Task: estimate the DFT (PBE) result for Cs$_{2}$TeCl$_{6}$ (cesium tellurium chloride) (No. 225).
Answer: calculated minimum direct band gap 2.693 eV

Task: estimate the DFT (PBE) result for S_{i}[0] in trigonal Zn3SSeTe (P3m1) (36-atom cell, from the pure elements) (remark: doubtful: it includes the strain energy of another functional's geometry).
Answer: energy of formation 1.67 eV

Task: estimate the DFT (PBEsol) result for Al substituting for Zn (site 4 of 5) in Zn5S4Se (Cm) (1 in 15).
Answer: calculated widest gap in the density of states around E$_{F}$ 1.748 eV and calculated E$_{LUMO}$ − E$_{HOMO}$ 0.000 eV

Q: What does r2SCAN meta-GGA give for substitutional Ge on the Sb site (Ge$_{Sb}$) (next to 1 Al and 3 Ga) in Ga$_{2}$AlPSb$_{2}$ (No. 156) (1 in 8)?
A: The electronic DOS in a window of about ±0.4 eV centered on the Fermi energy is 0.151 states/eV per atom.